| Formula | Symmetry | Case | Method | Remark | E_vac − EF [eV] | measured |
|---|---|---|---|---|---|---|
| NiNb2S4Se2 | C2/m | sheet, 1 layer | SG4 | - | 5.28 | - |
| Ge2SeTe | - | Li substituting for Ge (3-fold site) in a sheet, 5.56% Li | HSE | doubtful: the k-mesh, or the interpolation on it, may be too coarse | 4.51 | - |
| Mn-Sn compound MnSn | P6/mmm | (10-10) slab, 16.9 Å thick film | r²SCAN | - | 4.37 | - |
| LuB12 | Fm-3m | (001) surface, 7.4 Å film | r²SCAN+rVV10 | - | 5.38 | LuB12 (phase not stated): work function 4.3 eV (compact sample, effective value at 1900 K, thermionic emission) |